{"formula": "MgHgS2", "sg": "R3m", "case": "under biaxial strain of +3% in the (0001) plane", "xc": "PBEsol", "remark": "without LO-TO splitting", "maximum zone-center phonon frequency (no LO-TO splitting) [cm-1]": 321}